{"compound": "c-indium sesquioxide", "system": "missing In atom paired with a Mo dopant on an In site (V(In)–Mo(In)), charge +1, spin 1/2, on the In site with 6 O at a mean 2.18 Å and the In site with 6 O at a mean 2.19 Å, about C1 symmetry, nucleus: In with 6 O at 2.15 to 2.20 Å, 4.51 Å from the atom with the most spin", "method": "DD-PBE0 on HSE06 geometries", "remark": "this charge is never the stable one; the isotropic part lacks core polarization", "¹¹⁵In isotropic hyperfine constant [MHz]": -21.2, "anisotropic ¹¹⁵In hyperfine interaction constant b (A∥ = a + 2b) [MHz]": 1.14}
{"compound": "monoclinic InGaZnO4 (indium gallium zinc oxide)", "space_group": "P2/m", "system": "Li dopant on a Zn site paired with a Li dopant on a Zn site (Li(Zn)–Li(Zn)), Ga and Zn ordered in rows, charge -1, spin 1/2, about Cs symmetry, nucleus: In with 6 O at 2.14 to 2.26 Å, 3.06 Å from the atom with the most spin", "method": "DD-PBE0 on HSE06 geometries", "remark": "the isotropic part lacks core polarization", "¹¹⁵In isotropic hyperfine constant [MHz]": -18.3, "anisotropic ¹¹⁵In hyperfine interaction constant b (A∥ = a + 2b) [MHz]": -0.54}
{"compound": "InP (indium monophosphide)", "system": "O dopant on a P site paired with a N dopant on a P site (O(P)–N(P)), charge 0, spin 1/2, about Cs symmetry, nucleus: In with 4 P at 2.56 Å, 4.25 Å from the atom with the most spin, mean of 2 alike", "method": "PBEsol on HSE06 geometries", "remark": "the isotropic part lacks core polarization", "¹¹⁵In isotropic hyperfine constant [MHz]": 101, "anisotropic ¹¹⁵In hyperfine interaction constant b (A∥ = a + 2b) [MHz]": 4.90}